{"formula": "Ti4SnBiN2", "sg": "P-6m2", "xc": "rev-vdW-DF2", "electronic DOS in a window of about ±0.4 eV centered on the Fermi energy [states/eV per atom]": 0.610}
{"formula": "Mg6CuGa2", "sg": "P-62m, #189", "case": "neutral antisite gallium on the magnesium sublattice (13-fold site), simulation box of 27 atoms", "xc": "r²SCAN", "electronic DOS in a window of about ±0.4 eV centered on the Fermi energy [states/eV per atom]": 0.355}
{"formula": "La2PdZnAs2O2", "sg": "P-4m2, #115", "case": "selenium substitutional on arsenic, on 1 of 8 sublattice sites", "xc": "r2SCAN+rVV10+SOC", "electronic DOS in a window of about ±0.4 eV centered on the Fermi energy [states/eV per atom]": 0.313}
{"formula": "IrGe4", "sg": "P3121", "case": "Ag substituting for Ir, 1 in 6", "xc": "AM05", "electronic DOS in a window of about ±0.4 eV centered on the Fermi energy [states/eV per atom]": 0.249}
{"formula": "W2Al5", "sg": "P4/mbm, #127", "xc": "MS0", "electronic DOS in a window of about ±0.4 eV centered on the Fermi energy [states/eV per atom]": 0.427}
{"formula": "Sc2TeSe", "sg": "R-3m, #166", "case": "neutral tellurium self-interstitial, simulation box of 28 atoms", "xc": "MS1", "electronic DOS in a window of about ±0.4 eV centered on the Fermi energy [states/eV per atom]": 0.557}
{"formula": "Co8PdS8", "sg": "I4/mmm, #139", "xc": "GGA-PBEsol", "electronic DOS in a window of about ±0.4 eV centered on the Fermi energy [states/eV per atom]": 0.463}
{"formula": "tetragonal MoGe2", "xc": "BEEF-vdW", "electronic DOS in a window of about ±0.4 eV centered on the Fermi energy [states/eV per atom]": 0.242}
{"formula": "CuAl7", "sg": "P4/mmm, #123", "case": "lithium substitutional on copper, on 1 of 4 sublattice sites", "xc": "HSE", "remark": "doubtful", "electronic DOS in a window of about ±0.4 eV centered on the Fermi energy [states/eV per atom]": 0.291}
{"formula": "YScAsSe", "sg": "R3m, #160", "xc": "optB86b-vdW", "electronic DOS in a window of about ±0.4 eV centered on the Fermi energy [states/eV per atom]": 0.472}
{"formula": "Sn2S3Te", "sg": "P3m1, #156", "case": "antimony substitutional on tellurium, on 1 of 4 sublattice sites", "xc": "DFT-LDA", "electronic DOS in a window of about ±0.4 eV centered on the Fermi energy [states/eV per atom]": 0.283}
{"formula": "La2AgSi3", "sg": "Fmmm, #69", "xc": "HSE", "electronic DOS in a window of about ±0.4 eV centered on the Fermi energy [states/eV per atom]": 0.308}
{"formula": "cubic Laves phase YbRh2", "case": "neutral antisite rhodium on the ytterbium sublattice, simulation box of 24 atoms", "xc": "OFR2", "remark": "4f moments left out", "electronic DOS in a window of about ±0.4 eV centered on the Fermi energy [states/eV per atom]": 1.205, "degree of spin polarisation around E_F [%]": -2.22, "largest atomic spin magnetic moment [Bohr magnetons]": 0.376}
{"formula": "Fe3Ir", "sg": "P4/mmm", "case": "neutral H interstitial, 32-atom cell", "xc": "r²SCAN", "electronic DOS in a window of about ±0.4 eV centered on the Fermi energy [states/eV per atom]": 0.425, "degree of spin polarisation around E_F [%]": -23.26, "net spin magnetic moment per cell [Bohr magnetons]": 75.13, "largest atomic spin magnetic moment [Bohr magnetons]": 2.990}
{"formula": "TiTaO4", "sg": "Cmm2, #35", "case": "zirconium substitutional on titanium (site 2 of 3), on 1 of 6 sublattice sites", "xc": "r²SCAN", "electronic DOS in a window of about ±0.4 eV centered on the Fermi energy [states/eV per atom]": 0.297, "degree of spin polarisation around E_F [%]": 62.31, "net spin magnetic moment per cell [Bohr magnetons]": 5.999, "largest atomic spin magnetic moment [Bohr magnetons]": 0.804}
{"formula": "YSc2Al", "sg": "P4/mmm, #123", "case": "neutral missing aluminum atom, simulation box of 32 atoms", "xc": "LDA+SOC", "electronic DOS in a window of about ±0.4 eV centered on the Fermi energy [states/eV per atom]": 1.294}
{"formula": "NbW3S7Se", "sg": "Cm", "case": "Sb substituting for S (site 4 of 7), 1 in 14", "xc": "GFN1-xTB (tight binding)", "electronic DOS in a window of about ±0.4 eV centered on the Fermi energy [states/eV per atom]": 0.255}
{"formula": "La3SnO", "sg": "R-3m", "case": "N substituting for O, 1 in 7", "xc": "HSE", "electronic DOS in a window of about ±0.4 eV centered on the Fermi energy [states/eV per atom]": 0.701}
{"formula": "Sr3Mg3Ga8", "sg": "C2/m, #12", "case": "zinc substitutional on gallium (5-fold site), on 1 of 16 sublattice sites", "xc": "HSE", "electronic DOS in a window of about ±0.4 eV centered on the Fermi energy [states/eV per atom]": 0.252}
{"formula": "VSnS3Te", "sg": "P3m1, #156", "case": "neutral sulfur self-interstitial, simulation box of 24 atoms", "xc": "HSE06+D3(BJ)", "electronic DOS in a window of about ±0.4 eV centered on the Fermi energy [states/eV per atom]": 0.109, "degree of spin polarisation around E_F [%]": -18.77, "net spin magnetic moment per cell [Bohr magnetons]": 7.917, "largest atomic spin magnetic moment [Bohr magnetons]": 2.006}
{"formula": "Pt2Te3", "sg": "R-3m, #166", "case": "cadmium substitutional on platinum (next to 3 Pt and 3 Te), on 1 of 16 sublattice sites", "xc": "r²SCAN", "electronic DOS in a window of about ±0.4 eV centered on the Fermi energy [states/eV per atom]": 0.322}
{"formula": "Ir2CuAl4", "sg": "R-3m, #166", "case": "neutral missing copper atom, simulation box of 49 atoms", "xc": "HSE12", "electronic DOS in a window of about ±0.4 eV centered on the Fermi energy [states/eV per atom]": 0.204}
{"formula": "Y2CoAg", "sg": "P4/mmm, #123", "xc": "DFT-LDA", "electronic DOS in a window of about ±0.4 eV centered on the Fermi energy [states/eV per atom]": 0.841, "largest atomic spin magnetic moment [Bohr magnetons]": 0.000}
{"formula": "Mg4Bi3", "sg": "I-43d, #220", "case": "neutral carbon interstitial, simulation box of 28 atoms", "xc": "GGA-PBEsol", "electronic DOS in a window of about ±0.4 eV centered on the Fermi energy [states/eV per atom]": 0.311}